[DFT-r2SCAN] silicon carbide [F-43m, No. 216], B interstitial at the C-core Lomer dislocation, Burgers vector 1/2⟨110⟩, line along ⟨110⟩, glide plane (001), core structure: 5/7 ring, one defect per 12.3 Å of line (remark: the crystal between the cell's cores is strongly sheared): nearest-neighbour distance of B in the bulk, charge state +3 = 1.74 Å, Löwdin charge of B in the bulk, charge state +3 = 0.20 e
[DFT-r2SCAN] carbon [Fd-3m, No. 227], B interstitial at the 30° Shockley partial dislocation, Burgers vector 1/6⟨112⟩, line along ⟨110⟩, glide plane (111), core structure: glide set, with its core atoms paired along the line, one defect per 10.1 Å of line: shortest interatomic distance to B at the core in charge state 0 = 1.59 Å, q_Löwdin(B) at the dislocation core, defect charge q = 0 = 0.02 e, distance of the lowest-energy site from the dislocation core centre, charge state 0 = 1.7 Å, excess Voronoi volume of its most stable site in the clean dislocation core, for charge state 0 = 5.8 %